{"compound": "orthorhombic Y3IrO", "space_group": "Cmcm", "method": "PBEsol", "Debye temperature derived from elastic moduli [K]": 282.5}
{"compound": "monoclinic Rh3NiB2", "space_group": "C2/m", "method": "PBEsol", "Debye temperature derived from elastic moduli [K]": 381.3}
{"compound": "tetragonal IrRh2Pt", "space_group": "P4/mmm", "method": "PBEsol", "Debye temperature derived from elastic moduli [K]": 426.2}
{"compound": "CoPt7", "space_group": "Fm-3m", "method": "PBEsol", "Debye temperature derived from elastic moduli [K]": 291.7}
{"compound": "orthorhombic KRbMnF5", "space_group": "Pmmm", "method": "HSE06", "Debye temperature derived from elastic moduli [K]": 219.6}
{"compound": "ZrGeO4", "space_group": "I41/amd", "method": "PBEsol", "Debye temperature derived from elastic moduli [K]": 581.4}
{"compound": "Ca6SeTe5", "space_group": "C2/m", "method": "r2SCAN", "Debye temperature derived from elastic moduli [K]": 267.3}
{"compound": "monoclinic InAl2P2As", "space_group": "Cm", "method": "PET-OMat-S (machine-learned potential)", "Debye temperature derived from elastic moduli [K]": 378.6}
{"compound": "orthorhombic Zr2Ni2In", "space_group": "Cmmm", "method": "PBEsol", "Debye temperature derived from elastic moduli [K]": 338.7}
{"compound": "YPt4Ge", "space_group": "Pmma", "method": "PBEsol", "Debye temperature derived from elastic moduli [K]": 251.6}
{"compound": "rhombohedral ZrPtNi3Pd", "space_group": "R3m", "method": "SevenNet-l3i5 (machine-learned potential)", "Debye temperature derived from elastic moduli [K]": 302.2}
{"compound": "InAl4As2Sb3", "space_group": "Cm", "method": "SevenNet-0+D3(BJ) (machine-learned potential)", "Debye temperature derived from elastic moduli [K]": 229.8}
{"compound": "cubic BaSrNiMoO6", "space_group": "F-43m", "method": "MACE-MPA-0 (machine-learned potential)", "Debye temperature derived from elastic moduli [K]": 477.3}
{"compound": "YScFe2CGe2", "space_group": "Cm", "method": "r2SCAN", "Debye temperature derived from elastic moduli [K]": 457.8}
{"compound": "Ba3SrSi8", "space_group": "P-3m1", "method": "PET-MAD-S 1.6 (machine-learned potential)", "Debye temperature derived from elastic moduli [K]": 318.0}
{"compound": "orthorhombic Rh2Pt", "space_group": "Pnma", "method": "PBEsol", "Debye temperature derived from elastic moduli [K]": 419.1}